We ran r2SCAN meta-GGA on hexagonal Hf18C12Te5 (space group P-62m) (remark: the magnetic order is undecided) and found that its net magnetic moment μ is 0.0 μ_B/atom.